{"formula": "InAl₃P₄", "sg": "P4̄3m, No. 215", "case": "interstitial ruthenium atom, an ordered alloy", "xc": "DD-RSH-CAM", "r_min(Ru–Al), charge state q = +2 [angstrom]": 2.55, "r_min(Ru–Al), charge state q = +1 [angstrom]": 2.51, "r_min(Ru–Al), charge state q = 0 [angstrom]": 2.47, "r_min(Ru–P), charge state q = -2 [angstrom]": 2.54}